compound, symmetry, system, measured, method, remark, result
D022 NbPd₃, "I4/mmm, #139", "substitutional Li impurity at the Pd site (Li_{Pd}) (site 1 of 2), 16.7% Li-doped", -, r²SCAN, -, unit cell dimension a 3.939 Å; cell length c 7.764 Å; ⟨d⟩ from the doped site to its 12 NNs 2.762 Å; per-atom volume change ΔV/V_0 -1.369 %
tetragonal MgCd₄O₅, "I4/m, #87", -, -, HSE12, -, calculated direct band gap 3.070 eV
AgSe2NbO7, Cmcm, "Ga substituting for Se, 1 in 8", -, r2SCAN+rVV10, -, M_tot per cell 1 Bohr magnetons; largest local magnetic moment (spin contribution) 0.309 Bohr magnetons
Rh (rhodium metal), -, "substitutional Ni impurity (Ni_{Rh}), site fraction 1/27", -, PET-OMat-S (machine-learned potential), -, energy of substitution 0.22 eV
Sc5C, R-3m, "(11-20) surface, 4.9 Å film", -, r²SCAN, -, density of states within about 0.2 eV of the Fermi energy 1.544 states/eV per atom
tetragonal TiSiO₄ (titanium orthosilicate), "P-42₁m, #113", "(1 0 0) surface, d_slab = 6.6 Å", -, r²SCAN, -, surface energy per unit area 0.94 J/m^2
orthorhombic Ru₅PdGa₆, "Immm, #71", "(0 0 1) surface, d_slab = 12.7 Å", -, HSE, -, calculated bandgap energy 0.00 eV
NiAs-type aluminium phosphide, "P6₃/mmc, #194", -, "AlP (zinc blende, F-43m): formation enthalpy = -167 kJ/mol (298 K)", r2SCAN+D4, doubtful: it includes the strain energy of another functional's geometry, heat of formation -0.45 eV/atom
tetragonal Ni₄Cu, "I4/mmm, #139", -, -, MACE-MPA-0 (machine-learned potential), -, mean atomic volume 11.1 Å³ per atom
tetragonal NiHfAs₂, "P4/nmm, #129", "(1 0 0) surface, d_slab = 7.6 Å", -, PBEsol+DMFT, -, largest local d moment surviving at long times in the paramagnet 0.098 Bohr magnetons; max. instantaneous d moment 0.995 Bohr magnetons; mass enhancement factor 1.182
tetragonal Nb₂MoSi₂, "P4/mbm, #127", -, -, GGA-PBEsol, -, density of states within about 0.4 eV of the Fermi energy 0.632 states/eV per atom
monoclinic Cu₇Al₃, "C2/m, #12", -, -, rMS-RPBEl, doubtful: it includes the strain energy of another functional's geometry, heat of formation -0.22 eV/atom